Computed values

| crystal | system | method | remark | initial-state O 1s binding-energy shift (relative to its element's mean in the defect-free film) [eV] | initial-state O 1s binding-energy shift (relative to the same atom without the defect) [eV] |
|---|---|---|---|---|---|
| amorphous InGaZnO4 | O atom (bonded to 1 In, 1 Ga and 2 Zn; 3.84 Å from the defect) at interstitial H (charge -1; as a hydroxyl; nearest metals Zn at 2.5 Å, Zn at 2.5 Å, Ga at 2.7 Å, In at 2.9 Å and Ga at 3.0 Å) | DFT-r2SCAN | not checked against measurements; a learned potential made the glass; it may ionize in a larger cell; metals trap two of the electrons, and in HSE06 such forms are almost never as stable as charge +1; without the cell's charged background, about 0.2 eV higher per unit of positive charge; with the core hole its sign may differ | 0.00 | -0.12 |
| a-In-Zn-O (cation ratio In:Zn = 2:1) | O atom (bonded to 4 In; 3.28 Å from the defect) at an O vacancy holding one H (charge +1; as H on metal; the missing O was bonded to 4 In; nearest metals In at 2.1 Å, In at 2.2 Å, In at 2.6 Å, In at 3.0 Å and In at 3.5 Å) | DFT-r2SCAN | not checked against measurements; a learned potential made the glass; without the cell's charged background, about 0.2 eV higher per unit of positive charge; with the core hole its sign may differ | 0.58 | -0.08 |
| amorphous oxide with a metal composition of In:Ga:Zn = 1:2:1 | O atom (neighbours Ga at 1.86 Å (which has 4 O), In at 2.13 Å (5 O), In at 2.23 Å (5 O), In at 2.31 Å (6 O); 2.62 Å from the defect) at an O vacancy (charge +2; the missing O was bonded to 1 In and 2 Ga; nearest metals Ga at 2.0 Å, In at 2.4 Å, Ga at 2.6 Å, Zn at 2.6 Å and In at 3.2 Å) | DFT-r2SCAN | not checked against measurements; a learned potential made the glass; includes a lasting rearrangement of the glass; without the cell's charged background, about 0.2 eV higher per unit of positive charge; with the core hole its sign may differ | 0.44 | 0.70 |
| amorphous oxide with a metal composition of In:Ga:Zn = 3:1:2 | O atom (of a hydroxyl; neighbours Zn at 1.97 Å (which has 5 O), In at 2.31 Å (5 O), In at 2.34 Å (5 O); H at 0.998 Å; 1.0 Å from the defect) at interstitial H (charge +1; as a hydroxyl; nearest metals Zn at 2.3 Å, Zn at 2.3 Å, In at 2.6 Å, In at 2.9 Å and In at 3.0 Å) | DFT-r2SCAN | not checked against measurements; a learned potential made the glass; without the cell's charged background, about 0.2 eV higher per unit of positive charge; with the core hole its sign may differ | 0.92 | 1.04 |
| amorphous In-Ga-Zn oxide (In:Ga:Zn = 4:1:1) | O atom (bonded to 2 In, 1 Ga and 1 Zn; 3.34 Å from the defect) at interstitial H (charge -1; as a hydroxyl; nearest metals Zn at 2.3 Å, In at 2.5 Å, In at 2.6 Å, In at 2.6 Å and In at 2.8 Å) | DFT-r2SCAN | not checked against measurements; a learned potential made the glass; it may ionize in a larger cell; metals trap two of the electrons, and in HSE06 such forms are almost never as stable as charge +1; without the cell's charged background, about 0.2 eV higher per unit of positive charge; with the core hole its sign may differ | 0.09 | 0.02 |
| amorphous oxide with a metal composition of In:Ga:Zn = 2:3:1 | O atom (bonded to 2 In, 1 Ga and 1 Zn; to 1 In, 1 Ga and 1 Zn without the defect; 3.63 Å from the defect) at an O vacancy holding one H (charge +1; as H on metal; the missing O was bonded to 1 In, 2 Ga and 1 Zn; nearest metals Ga at 2.0 Å, Ga at 2.2 Å, Zn at 2.2 Å, In at 2.6 Å and Ga at 2.9 Å) | DFT-r2SCAN | not checked against measurements; a learned potential made the glass; includes a lasting rearrangement of the glass; without the cell's charged background, about 0.2 eV higher per unit of positive charge; with the core hole its sign may differ | -0.02 | -0.01 |
| amorphous In-Ga-Zn oxide (In:Ga:Zn = 10:1:1) | O atom (bonded to 3 In and 1 Ga; 3.52 Å from the defect) at interstitial H (charge -1; as H on metal; nearest metals In at 1.8 Å, In at 2.1 Å, In at 2.8 Å, In at 2.8 Å and In at 2.8 Å) | DFT-r2SCAN | not checked against measurements; a learned potential made the glass; usually not the lowest form at this charge; without the cell's charged background, about 0.2 eV higher per unit of positive charge; with the core hole its sign may differ | 0.11 | -0.38 |
| a-In-Ga-O (cation ratio In:Ga = 1:1) | O atom (of a hydroxyl; neighbours In at 2.17 Å (which has 5 O), In at 2.34 Å (6 O), In at 2.59 Å (7 O); H at 0.980 Å; 0.98 Å from the defect) at interstitial H (charge +1; as a hydroxyl; nearest metals In at 2.7 Å, In at 2.7 Å, In at 2.9 Å, Ga at 2.9 Å and In at 3.0 Å) | DFT-r2SCAN | not checked against measurements; a learned potential made the glass; without the cell's charged background, about 0.2 eV higher per unit of positive charge; with the core hole its sign may differ | 0.64 | 1.32 |